Computed values

Within RPBE ΔSCF on r²SCAN+rVV10 geometries, a surface Ru atom (bonded to 6 Al and 4 Ru, and to S of the adsorbate; 0.2 Å above the adsorbate-free surface's top heavy atom) beside reacted SF6 (split into F3S (on Ru), 2 × F (on Al and Ru) and F (on Al)) on bare (110) face of RuAl (adsorbed at an areal density of 1.00/nm²) (remark: its lab check passed, but had no case like this; its calibration, in a metal, may not carry over; other products may be lower) is found to have a Ru 3d5/2 BE (vs. EF, one-point calibration to experiment) of 279.49 eV.
A surface Ru atom (bonded to 9 Ru, and to Cl of the adsorbate; 1.2 Å below the adsorbate-free surface's top heavy atom) beside intact adsorbed MoOCl4 on Ru(0001)-(2×2) with 0.25 ML of O in hcp sites (adsorbed at an areal density of 0.99/nm²) was studied in r²SCAN ΔSCF on r²SCAN+rVV10 geometries (remark: its lab check passed, but had no case like this; at best metastable, as a reacted form is lower), where its Ru 3d5/2 BE (vs. EF, one-point calibration to experiment) equals 279.64 eV, its Ru 3d5/2 relative binding energy (substrate line set to zero) equals -0.35 eV, its initial-state component of the Ru 3d5/2 binding energy shift with respect to the substrate line equals -0.30 eV and its final-state component of the Ru 3d5/2 CLS (referenced to the substrate line) equals -0.05 eV.